Simulation summary

We ran r2SCAN+rVV10 on potassium cadmium trichloride(001) surface (space group #62) (Cl-terminated, with K beneath) and found that its occupied surface-state energy relative to the VBM is 0.12 eV and its mean tensile surface stress (τ11 + τ22)/2 is -0.1 N/m.

We ran HSE06 on Ag2CdGeS4(110) surface (space group #33) (S-terminated, with Ag3GeS beneath, from the bulk band edges) and found that its ionization potential (IP) is 6.6 eV.

We ran HSE06 on F_O in CaAl2O(BO3)2 (space group #167) (crystallographic site 6a located at 0, 0, 0.25) and found that its (+1/-1) CTL above the VBM is 5.38 eV and its (+1/-1) CTL below the CBM is 1.21 eV.

We ran r2SCAN+rVV10 on a randomly mixed alloy of PbPo0.257Se0.743 (space group #225) and found that its formation energy from the elements is -0.6 eV/atom.